DFT results

[r²SCAN] Pd5Au4Ag2 (100) surface (P-1, no. 2), 14.3 Å thick film: E_surf = 1.57 J/m^2
[r²SCAN] Ag4CuAl3 (P2/m), (110) surface, 12.3 Å film: electronic density of states near the Fermi level (within about 0.2 eV) = 0.285 states/eV per atom
[PET-OMAD-S (machine-learned potential)] MgTiIrRh (F-43m, no. 216), neutral Ti-on-Ir antisite defect, relative to the pure elements, supercell of 32 atoms: defect formation enthalpy ΔHf = 2.50 eV
[PET-OMat-S (machine-learned potential)] RuPt4Pd (P4/mmm) (remark: without LO-TO splitting): highest Γ-point phonon frequency = 211 cm-1